At the SevenNet-l3i5 (machine-learned potential) level, cubic Li₄ZnCdCl₈ (F4̄3m, no. 216) shows a formation enthalpy of -1.54 eV atom⁻¹. At the GFN1-xTB (tight binding) level, As substituting for Si in SiGe (Iba2) (25% As) (remark: doubtful: this method may have relaxed the cell to another structure than the given one) shows a near-Fermi-level density of states (DOS, window half-width ≈ 0.4 eV) of 0.303 states/eV per atom.